Calculated properties

Ag2PbZrF8 [Pmmm] | DFT (r2SCAN) | theoretical smallest same-k valence-to-conduction gap with SOC 3.26 eV
LaMnRuC2 [No. 119] | DFT (r2SCAN) | Ru 4d electron count per atom (filled states) 7.0 | normalized first moment of the occupied Ru 4d projected density of states about EF -3.87 eV | C 2p electron count per atom (filled states) 3.2 | normalized first moment of the occupied C 2p projected density of states about EF -4.30 eV
SrFe2(PO4)2 [No. 14] | r2SCAN+U | shear modulus G 44.8 GPa | elastic modulus (E) 114 GPa | Poisson's ratio (μ) 0.27 | calculated density 4.03 g/cm^3 | bulk modulus B 82.2 GPa | elastic anisotropy (universal index) 0.22
C14H11NO2 [No. 2] | r2SCAN+rVV10 shifted to the HSE06 gap | RI (long-wavelength limit) 1.79 | electronic dielectric constant 3.20 | index of refraction at 589 nm 1.84 | optical anisotropy Δn in the long-wavelength limit 0.122 | birefringence at 589 nm 0.124 | Vd 21